{"compound": "bare monoclinic HfO2(001)", "system": "C atom (in C2H5S; bonded to 3 H and C) of reacted EtSH (split into C2H5S (on Hf) and H (on O)), coverage 0.95 per nm²", "method": "HSE06 ΔSCF on r²SCAN+rVV10 geometries", "remark": "its lab check passed, but had no case like this; the surface is metastable, as it has a lower form; other products may be lower", "C 1s core-level binding energy (CLBE, from the surface's pre-adsorption vacuum level, aligned to one measured peak) [eV]": 290.21}
{"compound": "SiO₂(101) (α-cristobalite, single SiOH: 4.9 nm⁻²)", "system": "C atom (in C3H7O2Si; bonded to H and 2 O) of the adsorbed product of the step O-SiMe2(NMe2)* + HCOOH → O-SiMe2(O2CH)* + HNMe2 (earlier: SiMe2(NMe2)2 binds at O-H and loses NMe2 as HNMe2), adsorption density 0.61 nm⁻²", "method": "r²SCAN ΔSCF on r²SCAN+rVV10 geometries", "remark": "its lab check passed, but had no case like this; the product may have lower forms; less sure, as electrons probably drifted into a level that the hole pulls down", "C 1s core-level binding energy (CLBE, from the surface's pre-adsorption vacuum level, aligned to one measured peak) [eV]": 295.54}
{"compound": "Ru(0001) slab with an ordered (2×2) overlayer of O adatoms in threefold hcp positions (¼ monolayer)", "system": "C atom (bonded to H, C and S, and to O of the surface) of intact adsorbed thiophene, adsorption density 0.99 nm⁻²", "method": "RPBE ΔSCF on r²SCAN+rVV10 geometries", "remark": "its lab check passed, but had no case like this; partly dissociated, with a bond stretched by over 18%; a bond of the surface opens", "C 1s binding energy (referenced to the Fermi level, calibrated to one measured line) [eV]": 285.63}
{"compound": "non-crystalline Al₂O₃ carrying 7.2 OH per nm² of surface", "system": "C atom (bonded to 3 H and N; one of 6 alike) of intact adsorbed Al(NMe2)3, adsorption density 0.90 nm⁻²", "method": "PBEsol ΔSCF on r²SCAN+rVV10 geometries", "remark": "its lab check passed, but had no case like this; one small patch, and a learned potential made the glass; the surface is metastable, as it has a lower form; at best metastable, as a reacted form is lower; a bond of the surface opens", "C 1s core-level binding energy (CLBE, from the surface's pre-adsorption vacuum level, aligned to one measured peak) [eV]": 290.63}
{"compound": "gaseous 1-isopropylcyclopentadiene (iPrCpH)", "system": "C atom (bonded to 3 H and C; one of 2 alike), one molecule in free space", "method": "HSE06 ΔSCF on r²SCAN+rVV10 geometries", "C 1s core-electron binding energy (CEBE) relative to vacuum after calibration to a single measured line [eV]": 290.35, "C 1s CLS relative to C coordinated to 4 H in an isolated CH₄ molecule [eV]": -0.49}
{"compound": "Si(100)-(2×1), with one Cl on each dimer atom", "system": "C atom (in C7H6O; bonded to H, O and C, and to Si of the surface) of reacted benzaldehyde (inserted into a surface Si-Si bond), coverage 0.85 per nm²", "method": "r²SCAN ΔSCF on r²SCAN+rVV10 geometries", "remark": "its lab check passed, but had no case like this; other products may be lower", "C 1s core-level binding energy (CLBE, from the surface's pre-adsorption vacuum level, aligned to one measured peak) [eV]": 290.98}
{"compound": "bare Ir(111)", "system": "C atom (in C14H17Ru; bonded to 3 H and C; 3.3 Å above the adsorbate-free surface's top heavy atom) of reacted Ru(EtCp)2 (split into C14H17Ru (on Ir) and H (on Ir)), coverage 0.98 per nm²", "method": "PBEsol ΔSCF on r²SCAN+rVV10 geometries", "remark": "its lab check passed, but had no case like this; other products may be lower", "C 1s binding energy (referenced to the Fermi level, calibrated to one measured line) [eV]": 284.26}
{"compound": "bare Mo(110)", "system": "C atom (bonded to 2 O and C, and to Mo of the surface) of intact adsorbed CF3COOH, coverage 0.89 per nm²", "method": "RPBE ΔSCF on r²SCAN+rVV10 geometries", "remark": "its lab check passed, but had no case like this", "C 1s binding energy (referenced to the Fermi level, calibrated to one measured line) [eV]": 286.61}
{"compound": "bare (010) surface of NiSi (space group Pnma, b < a and b < c)", "system": "C atom (bonded to H and 2 C, and to Ni of the surface; one of 2 alike) of intact adsorbed pyridine, adsorption density 0.89 nm⁻²", "method": "PBEsol ΔSCF on r²SCAN+rVV10 geometries", "remark": "its lab check passed, but had no case like this; the thin slab distorts; the surface is metastable, as it has a lower form", "C 1s binding energy (referenced to the Fermi level, calibrated to one measured line) [eV]": 284.61}
{"compound": "Si₀.₅Ge₀.₅(100)(2×1) surface with one hydrogen atom bonded to each end of every dimer", "system": "C atom (in C4H9O; bonded to 3 H and C) of reacted butanal (turned into C4H9O (with H from the slab, on Si)), adsorption density 0.82 nm⁻²", "method": "HSE06 ΔSCF on r²SCAN+rVV10 geometries", "remark": "one random arrangement of the alloy; other products may be lower", "C 1s core-level binding energy (CLBE, from the surface's pre-adsorption vacuum level, aligned to one measured peak) [eV]": 289.42}
{"compound": "uncovered (111) face of rhodium", "system": "C atom (bonded to 2 C and 2 Co) of intact adsorbed dicobalt hexacarbonyl tert-butylacetylene, adsorption density 1.01 nm⁻²", "method": "r²SCAN ΔSCF on r²SCAN+rVV10 geometries", "remark": "its lab check passed, but had no case like this; at best metastable, as a reacted form is lower", "C 1s binding energy (referenced to the Fermi level, calibrated to one measured line) [eV]": 283.70}
{"compound": "bare CoSi2(111), ending in a Si-Co-Si trilayer", "system": "C atom (in C8H21N2Si; bonded to 3 C and N; C-C 1.52 to 1.53 Å, C-N 1.52 Å) of reacted SiH2(NHtBu)2 (split into C8H21N2Si (on Co and Si) and H (on Co and Si)), coverage 0.91 per nm²", "method": "PBEsol ΔSCF on r²SCAN+rVV10 geometries", "remark": "its lab check passed, but had no case like this; other products may be lower", "C 1s binding energy (referenced to the Fermi level, calibrated to one measured line) [eV]": 286.23}
{"compound": "gaseous diethyl ether (Et2O)", "system": "C atom (bonded to 3 H and C; one of 2 alike), isolated molecule", "method": "PBEsol ΔSCF on r²SCAN+rVV10 geometries", "C 1s core-electron binding energy (CEBE) relative to vacuum after calibration to a single measured line [eV]": 290.65, "C 1s CLS relative to C coordinated to 4 H in an isolated CH₄ molecule [eV]": -0.19}